copper antimony ditelluride [Pnma, #62], temperature: 300, bands: hse06, carriers: holes, doping: 19 by strained cells' levels (r2SCAN, without spin-orbit coupling) -> DP constant for holes 1.3 eV
Sr₂PtAu(2 1 1) surface [Fm3̄m, #225] by r2SCAN+rVV10 -> electron work function 2.50 eV